{"compound": "NbWRuNi5", "space_group": "Pmm2", "system": "-1% biaxial strain in the (001) plane", "method": "GGA-PBEsol", "density of states within about 0.2 eV of the Fermi energy [states/eV per atom]": 1.229, "E_strain [meV per atom]": 2.428, "average in-plane stress (tensile positive) [GPa]": -3.110}
{"compound": "orthorhombic Co2PtNiSi4", "space_group": "Amm2", "method": "r²SCAN", "density of states within about 0.2 eV of the Fermi energy [states/eV per atom]": 0.242, "spin polarisation in the vicinity of the Fermi level [%]": -32.57, "largest on-site spin moment [Bohr magnetons]": 0.545}